Computed values

LaTh2CuAs4 in I-42d / DFT-r2SCAN / shear modulus G 42 GPa / E 109 GPa
IrO$_9$V$_3$ in C2/c, #15 / r²SCAN+U / shear modulus G 27 GPa / E 69 GPa
Au$_3$KSi$_2$SnTe$_6$ in P312, #149 / r²SCAN+rVV10 / shear modulus G 11 GPa / E 30 GPa
CoSbTh in F$\bar{4}$3m, #216 / DFT-r2SCAN / shear modulus G 51 GPa / E 134 GPa
Hf2CBr2 in P-3m1 / r²SCAN+D4 / shear modulus G 29 GPa / E 74 GPa
As$_4$Ge$_4$HfTa$_3$ in P4mm, #99 / DFT-r2SCAN / shear modulus G 93 GPa / E 231 GPa
Ag$_5$Ca in P6/mmm, #191 / DFT-r2SCAN / shear modulus G 29 GPa / E 76 GPa
LiSc3S4 in R-3m / r²SCAN+rVV10 / shear modulus G 47 GPa / E 118 GPa
Pt2SnO6 in P-31m / DFT-r2SCAN / shear modulus G 96 GPa / E 249 GPa
CdNb$_{12}$Sb$_3$ in Fm$\bar{3}$, #202 / DFT-r2SCAN / shear modulus G 51 GPa / E 140 GPa
stannite CuGaSe$_4$Zn$_2$ in I$\bar{4}$2m, #121 / DFT-r2SCAN / shear modulus G 31 GPa / E 81 GPa
AlMg$_2$NbO$_6$ in R3, #146 / DFT-r2SCAN / shear modulus G 106 GPa / E 270 GPa
Co$_4$Fe$_2$MnNb in I4/mmm, #139 / DFT-r2SCAN / shear modulus G 107 GPa / E 269 GPa
Pr2IBrCl4 in No. 6 / r²SCAN+rVV10 / shear modulus G 20 GPa / E 50 GPa
HfNb4Mo in P-3m1 / DFT-r2SCAN / shear modulus G 33 GPa / E 94 GPa
K2BaBeI4Br2 in Cmc21 / DFT-r2SCAN / shear modulus G 5 GPa / E 14 GPa
Bi$_3$Te$_6$Y in R$\bar{3}$m, #166 / r²SCAN+rVV10 / shear modulus G 17 GPa / E 43 GPa
AcBe$_2$O$_5$Sm in P2$_1$/c, #14 / DFT-r2SCAN / shear modulus G 77 GPa / E 196 GPa
BCaGaO$_4$ in Ccc2, #37 / DFT-r2SCAN / shear modulus G 27 GPa / E 74 GPa
O$_2$SbTl in Cc, #9 / DFT-r2SCAN / shear modulus G 6 GPa / E 16 GPa
As$_2$Ca$_3$F$_4$ in Pmm2, #25 / DFT-r2SCAN / shear modulus G 37 GPa / E 94 GPa
NaO$_{12}$Pb$_2$V$_3$Zn$_2$ in I4$_1$/acd, #142 / r²SCAN+U / shear modulus G 43 GPa / E 113 GPa
ThPt4Si in P6/mmm / DFT-PBEsol / shear modulus G 76 GPa / E 203 GPa
BH$_2$NO in Cc, #9 / DFT-r2SCAN / shear modulus G 79 GPa / E 181 GPa